Computed values

crystal  space group  functional  remark  E_f [eV/atom]
Ca3LaSe4  Cmmm, orthorhombic  MACE-MPA-0 (machine-learned potential)  -  -1.99
Ge5C3  P-4m2  WC  -  1.06
Nb2WMoSe8  Pmm2, orthorhombic  DFT (LDA)  doubtful: it includes the strain energy of another functional's geometry  -0.76
BaY2FeO6  R-3, rhombohedral  DFT-r2SCAN  -  -2.80